DFT results

## Li2Mg2HgCd5 (P21/m)
r²SCAN results
crystal density: 6.93 g/cm^3
formation energy with respect to competing phases: 10 meV/atom
E_coh per atom: 1.44 eV per atom
density of states at the Fermi level: 0.28 per eV per atom

## Li3Cu2Be (P-3m1)
r²SCAN results
crystal density: 3.56 g/cm^3
formation energy with respect to competing phases: 105 meV/atom
E_coh per atom: 2.67 eV per atom
density of states at the Fermi level: 0.36 per eV per atom

## HfTiNi (Fmmm)
r²SCAN results
crystal density: 9.74 g/cm^3
formation energy with respect to competing phases: 70 meV/atom
E_coh per atom: 5.50 eV per atom
density of states at the Fermi level: 0.94 per eV per atom

## Li6NCl3 (I4/m)
r2SCAN+D4 results
crystal density: 1.77 g/cm^3
formation energy with respect to competing phases: 48 meV/atom

## RaBaBi (I4/mmm)
r²SCAN results
crystal density: 6.59 g/cm^3
formation energy with respect to competing phases: 71 meV/atom
E_coh per atom: 2.82 eV per atom
density of states at the Fermi level: 0.43 per eV per atom

## cristobalite-like boron phosphate
r2SCAN+rVV10 results
crystal density: 2.85 g/cm^3
formation energy with respect to competing phases: -182 meV/atom
E_coh per atom: 6.06 eV per atom
experiment: density = 2.802 g/cm³ (high-cristobalite type, X-ray density)

## Mg2PdZn (Fm-3m)
GGA-PBEsol results
crystal density: 5.66 g/cm^3
density of states at the Fermi level: 0.30 per eV per atom

## Al2SiO5 (Pnnm), NSP calculation
r2SCAN+rVV10 results
crystal density: 3.17 g/cm^3
E_coh per atom: 6.57 eV per atom
experiment: Al2SiO5 (andalusite, Pnnm): density = 3.15 g/cm³ (printed as specific gravity)

## Cs2ZnGeCl6 (R3m)
r2SCAN+rVV10 results
crystal density: 3.08 g/cm^3
formation energy with respect to competing phases: 85 meV/atom
E_coh per atom: 3.16 eV per atom

## Na3AlF6 (R3)
r²SCAN results
crystal density: 2.93 g/cm^3
E_coh per atom: 4.60 eV per atom
experiment: Na3AlF6 (cryolite, monoclinic, P21/c): density = 2.9 g/cm³

## SrMg3Pd (P4/mbm)
r²SCAN results
crystal density: 3.57 g/cm^3
formation energy with respect to competing phases: 79 meV/atom
E_coh per atom: 2.50 eV per atom
density of states at the Fermi level: 0.54 per eV per atom

## Ba2HoBiO6 (R-3)
r²SCAN results
crystal density: 7.84 g/cm^3
formation energy with respect to competing phases: -94 meV/atom

## Cs2NaBi (P63/mmc)
r2SCAN+rVV10 results
crystal density: 4.45 g/cm^3
formation energy with respect to competing phases: -6 meV/atom
E_coh per atom: 1.84 eV per atom

## MoSb2O6 (Fmm2)
r2SCAN+rVV10 results
crystal density: 5.75 g/cm^3
formation energy with respect to competing phases: 10 meV/atom
E_coh per atom: 4.95 eV per atom

## RbIBr2 (Pnma)
r2SCAN+rVV10 results
crystal density: 4.28 g/cm^3
formation energy with respect to competing phases: -37 meV/atom
E_coh per atom: 2.40 eV per atom
experiment: density = 3.84 g/cm³ (orthorhombic)

## Cs4SnSiP4 (I222)
r2SCAN+rVV10 results
crystal density: 3.87 g/cm^3
formation energy with respect to competing phases: 17 meV/atom
E_coh per atom: 3.13 eV per atom